First-principles data

Q: What does rev-vdW-DF2 give for SiH3Cl adsorbed on Ru(0001), with a quarter layer of O in hcp hollows (2×2) (coverage 0.99 per nm², intact) (remark: at best metastable, as a reacted form is lower in r2SCAN+rVV10)?
A: The length of the shortest adsorbate-to-surface Cl-Ru bond is 2.57 Å.